| Crystal | Theory | Remark | Stretched Ru-H bond length in the TS geometry (bond breaking) [Å] | H···H distance in the TS, forming bond [Å] | net adsorbate charge at the transition state from Bader analysis [e] | Zero-point energy correction to the forward activation energy [eV] |
|---|---|---|---|---|---|---|
| RuHF₄* + H* -> RuF₄* + H₂* on Ru (0001) | rev-vdW-DF2 | the saddle has no imaginary mode on a rigid slab | 2.59 | 0.93 | -1.17 | -0.02 |